First-principles data

Zr2Co2Zn (#12) was studied in LDA, where its computed bandgap energy equals 0.00 eV.

Within CAM-B3LYP, Ga4P2AsSb (#156) is found to have a computed bandgap energy of 2.74 eV.

AlBP2 (#31) (under uniaxial strain of +2.25% in the [100] direction) was studied in HSE06, where its computed bandgap energy equals 1.35 eV.

Within HSE06, CoPt2Ni (#10) (biaxially strained by +2.4% in the (001) plane, cell otherwise fixed) is found to have a computed bandgap energy of 0.00 eV.